Relaxed structures from a DFT study of the gas-phase ligand exchange BCl3 + Si(CH3)3(N(CH3)2) → BCl2N(CH3)2 + SiCl(CH3)3

They can include metastable forms and fragments. Learned potentials proposed many of the starting structures.

The reactants' complex (1 B, 5 C, 3 Cl, 15 H, 1 N and 1 Si atoms, singlet), relaxed in ωB97X-D3(BJ):
26
pbc="F F F"
Cl -3.044 -0.868 -0.05
B -2.12 0.715 -0.166
Cl -1.875 1.201 -1.927
Cl -3.039 2.029 0.741
C -0.005 1.872 0.681
H -0.046 2.42 -0.266
H 1.041 1.739 0.994
H -0.547 2.439 1.447
N -0.652 0.536 0.508
C -0.805 -0.075 1.864
H -1.615 0.444 2.393
H -1.066 -1.134 1.768
H 0.131 0.032 2.425
Si 0.547 -0.501 -0.503
C -0.27 -1.945 -1.322
H 0.529 -2.504 -1.839
H -0.752 -2.62 -0.602
H -1.02 -1.637 -2.062
C 1.465 0.566 -1.722
H 2.102 1.316 -1.231
H 2.132 -0.11 -2.283
H 0.807 1.067 -2.441
C 1.808 -1.134 0.725
H 1.4 -1.88 1.422
H 2.599 -1.631 0.139
H 2.294 -0.337 1.308
